Q: What does RPBE//rev-vdW-DF2 give for CH4(ads) → CH3(ads) + H(ads) on the Mo(321) surface?
A: The E_a,app (from the gas-phase reactant) is 0.78 eV.

Task: estimate the RPBE//rev-vdW-DF2 result for the reaction Ru(C2H5)Cp(CO)2* → RuCp(CO)2* + C2H5* on Ru(0001) precovered with 10.1 O per nm² (1.59 nm² cell) (remark: any barrier to entering the layer is left out; the top lies below the separated reactants or products).
Answer: E_a,app (from the gas-phase reactant) 1.41 eV